* hexagonal Ge$_3$Si$_3$N$_8$ (space group P-6, #174), point defect V$_{N}^{0}$ (next to 3 Ge), 28-atom cell: DFT (PBEsol) (remark: doubtful) net spin magnetisation per cell 0.999 μ_B
* HfZr3Al4N8 (space group P-3m1): DFT (PBEsol) (remark: doubtful: it includes the strain energy of another functional's geometry) ΔH$_f$ -1.51 eV atom⁻¹